| Crystal | Symmetry | Method | Remark | Result |
|---|---|---|---|---|
| FeIr₃Ni₃Ge | P4mm, #99 | PBE+rVV10L | not the ground state | DOS within ~0.2 eV of EF 1.024 states/eV per atom; spin polarization near the Fermi level 1.27 %; largest local spin magnetic moment μ_spin 2.547 μ_B |
| FeNiN | P4/mmm, #123 | r2SCAN | - | computed energy band gap 0.00 eV |